Calculated properties

Sc₄Ni₅Si (space group P4/m), (211) surface plane; RPBE (remark: on (211), next to Ni and Sc, at a higher saddle than the lowest, with the bond at 1.20 Å); DFT-RPBE transition state energy for dissociative chemisorption of N₂: 0.13 eV